Calculated properties

Formula & Case & Method & Remark & Result \\
\hline
OH-terminated amorphous Al$_2$O$_3$ (7.2 OH nm⁻²) & reaction O-H* + Mo(MeCp)(CO)2(NO) → O-Mo(CO)2(NO)* + MeCpH (Mo(MeCp)(CO)2(NO) = dicarbonyl(methylcyclopentadienyl)(nitrosyl)molybdenum) at a full inhibitor layer of (dimethylamino)trimethylsilane (bound by SiMe3(NMe2) + H* → SiC3H9* + C2H7N; 2.7 per nm²), surface cell area 1.11 nm² & ωB97M-V//r2SCAN+rVV10 & not checked against measurements; one patch of a glass that a learned potential made; the slab has a lower form & reaction energy to the adsorbed products, relative to the separated reactants 1.54 eV; reaction energy from the separated reactants to the separated products 1.06 eV \\
bare Cu(111) & reaction Mo(NtBu)2(NMe2)2 → Mo(NtBu)(NMe2)2* + NtBu* (Mo(NtBu)2(NMe2)2 = bis(tert-butylimido)bis(dimethylamido)molybdenum), 1.48 nm² cell & RPBE//r2SCAN+rVV10 & not checked against measurements & reaction energy to the adsorbed products, relative to the separated reactants 1.79 eV \\
CH$_3$C(CH$_2$)NC(CH$_3$)N* dissociation to CH$_3$C(CH)NC(CH$_3$)N* + H* on the NiAl(110) surface exposing both Al and Ni & - & RPBE//rev-vdW-DF2 & not checked against measurements & energy of reaction with all species adsorbed separately 0.38 eV \\
reaction RuO(EtCp)* → Ru(EtCp)* + O* on Ru(0001) & - & rev-vdW-DF2 & this method puts whole depositions too far uphill & energy of reaction with all species adsorbed separately -0.62 eV \\
reaction H2O* + O* → 2 OH* on Si-terminated hexagonal MoSi2(10-11) & - & RPBE//rev-vdW-DF2 & not checked against measurements & energy of reaction with all species adsorbed separately -0.67 eV \\
decomposition HCHO* → CH$_2$* + O* over Al-terminated γ-TiAl(110) & - & r2SCAN+rVV10//rev-vdW-DF2 & not checked against measurements; the slab's lower magnetic state isn't used & energy of reaction with all species adsorbed separately -1.89 eV \\
TiN (100), bare & reaction MoO2Cl2 → MoO2Cl* + Cl* at a full inhibitor layer of butyltrihydroxysilane (bound by Si(nBu)(OH)3 → SiC4H11O3* + ½ H2; 5.6 per nm²), less one molecule per cell,, surface cell area 1.78 nm² & rev-vdW-DF2//r2SCAN+rVV10 & not checked against measurements & reaction energy to the adsorbed products, relative to the separated reactants -0.12 eV \\
W(110) (clean surface) & reaction HfCp(NMe2)3 → C11H22HfN3* + H* (by C-H scission; HfCp(NMe2)3 = (cyclopentadienyl)tris(dimethylamido)hafnium) at a full inhibitor layer of 1,2,4-triazole (bound by triazole → C2H3N3*; 2.7 per nm²), surface cell area 1.48 nm² & r2SCAN+rVV10 & not checked against measurements; a product has no bond to the surface, and might desorb & reaction energy to the adsorbed products, relative to the separated reactants -0.52 eV \\
reaction Mo(N(CH3)2)2(NH3)* → Mo(HN(CH3)2)(N(CH3)2)(NH2)* on Mo/N-terminated β-Mo2N(001) & - & RPBE//rev-vdW-DF2 & this method puts whole depositions too far uphill & energy of reaction with all species adsorbed separately -0.33 eV \\
Si$_{27}$C$_{18}$O$_{45}$H$_{54}$ model of organosilicate glass (SiCOH) with a methyl-to-silicon ratio of 2:3 & reaction Si-CH3 + H2S → Si-SH + CH4 of one molecule with one Si-CH3 bond, 3-bond average, typical sites & rev-vdW-DF2 on r2SCAN+rVV10 geometries & the same calculation in r2SCAN+rVV10 missed its lab check on reaction energies; the glass is a bond-switching model & ΔE$_r$ (free gas + empty glass → reacted glass + free gaseous byproduct, < 0 if favorable) -0.62 eV \\
reaction RhO(Cp)* → RhO* + (Cp)* on Rh(211) & - & optB88-vdW//rev-vdW-DF2 & this method puts whole depositions too far uphill; a bond is so stretched that an adsorbate may be little more than its pieces & energy of reaction with all species adsorbed separately -0.10 eV \\
the reaction MoOCl3* + Al* → MoOCl2* + AlCl* on Mo(110) & - & r2SCAN+rVV10//rev-vdW-DF2 & this method puts whole depositions too far uphill & energy of reaction with all species adsorbed separately 0.06 eV \\
decomposition of adsorbed HI to adsorbed atomic H and I on silicon-terminated IrSi(011) (b < a < c axis convention) & - & r2SCAN+rVV10//rev-vdW-DF2 & not checked against measurements & energy of reaction with all species adsorbed separately -1.63 eV \\
the reaction CH3CCH2* → CH2CCH2* + H* on Ni/Si-terminated NiSi(111) & - & optB88-vdW//rev-vdW-DF2 & not checked against measurements & energy of reaction with all species adsorbed separately 0.26 eV \\
SiH$_2$CH$_3$(ads) → CH$_3$(ads) + SiH$_2$(ads) on C54-phase TiSi$_2$(111) with Si termination & - & rev-vdW-DF2 & not checked against measurements & energy of reaction with all species adsorbed separately 0.24 eV \\
amorphous MoO3 with 4.1 OH per nm² (a model of molybdenum's native oxide) & reaction HfI4 → HfI3* + I*, 1.46 nm² cell & optB88-vdW//r2SCAN+rVV10 & not checked against measurements; one patch of a glass that a learned potential made; the path is probably at a poor site & reaction energy to the adsorbed products, relative to the separated reactants -1.41 eV \\